B3LYP-D4/C-PCM predicts that the aqueous cleavage of the Si-O bond of Si(OSiH3)2(SiH3)-OSiH3 (a cluster model of silicon's native oxide) by HF2⁻ (1 M etchant, 3 more waters treated explicitly, associative channel) (remark: this method missed its lab check) has a ΔG at 25 °C from the lower to the upper of the two points defining the ωB97M-V barrier of 65.4 kJ mol⁻¹.
B3LYP-D4/C-PCM gives the aqueous cleavage of the Si-N bond of Si(NH2)3-NHSiH3 (a cluster model of silicon nitride) by water (helped by NH4⁺) (1 M etchant, 3 more waters treated explicitly, associative channel) (remark: this method missed its lab check; probably overstates the barrier, as another protonated group would leave first; ωB97M-V's Si-N barriers are far below those from measured etch rates) a ΔG at 25 °C from the lower to the upper of the two points defining the ωB97M-V barrier of 41.5 kJ mol⁻¹.
B3LYP-D4/C-PCM predicts that acidic Si–C hydrolysis (cluster: SiF3-CH3, model for: low-k SiCOH, etchant: aq. H3O⁺) (1 M etchant, 4 more waters treated explicitly, associative channel) (remark: this method missed its lab check; probably too high, as the hydronium must stay beside the bond) has a ΔG at 25 °C from the lower to the upper of the two points defining the ωB97M-V barrier of 175.5 kJ mol⁻¹.
B3LYP-D4/C-PCM predicts that the reaction in which HF cleaves the Ti–N bond of Ti(OH)3-NHTi(OH)3, a model fragment of an oxidised titanium nitride surface, in an aqueous medium (3 additional explicit water molecules, 1 M etchant, pathway in which the metal first binds the incoming group) (remark: this method missed its lab check; the metal has fewer neighbors than in many solids, so may react far more easily than its film; the metal may hold too few waters; ωB97M-V's barriers on metals are below measured ones; forms with a further bridge, which can be much lower, were left out) has a ΔG at 25 °C from the lower to the upper of the two points defining the ωB97M-V barrier of 23.4 kJ mol⁻¹.
B3LYP-D4/C-PCM predicts that the aqueous cleavage of the Si-O bond of Si(CH2NH2)(OH)2-OSiH3 (a cluster model of a low-k film or a silane's monolayer) by water (associative pathway in pure water, 3 extra explicit H2O) (remark: this method missed its lab check) has a ΔG at 25 °C from the lower to the upper of the two points defining the ωB97M-V barrier of 66.0 kJ mol⁻¹.
B3LYP-D4/C-PCM gives Ge-O bond breaking by OH⁻(aq) in GeO2 modeled as a GeCl3-OGeH3 cluster (1 M etchant, 3 more waters treated explicitly, associative channel) (remark: this method missed its lab check) a ΔG at 25 °C from the lower to the upper of the two points defining the ωB97M-V barrier of 44.5 kJ mol⁻¹.
B3LYP-D4/C-PCM predicts that the GeF3-GeH3 + HO2⁻ reaction (aqueous Ge-Ge oxidation, cluster model of Ge) (stepwise oxidation mechanism, 3 additional explicit waters, etchant concentration 1 mol/L) (remark: this method missed its lab check; ωB97M-V's barriers for Ge and SiGe are far above those from measured etch rates) has a ΔG at 25 °C from the lower to the upper of the two points defining the ωB97M-V barrier of 64.7 kJ mol⁻¹.
B3LYP-D4/C-PCM gives the aqueous-phase oxidation of Ge(SiH3)(OH)2-SiH3 (a cluster representing SiGe) at the Ge-Si bond by the HO2⁻ ion (1 further explicit water, etchant at 1 mol/L, multistep oxidation) (remark: this method missed its lab check; with so few waters the separated reactants lie too high, so the etchant seems too reactive; ωB97M-V's barriers for Ge and SiGe are far above those from measured etch rates) a ΔG at 25 °C from the lower to the upper of the two points defining the ωB97M-V barrier of 33.4 kJ mol⁻¹.